Calculated properties

| Formula | Symmetry | Theory | Volume [Å³/atom] |
|---|---|---|---|
| C2 Hf1 Ta2 | Immm, orthorhombic | HSE06 | 13.6 |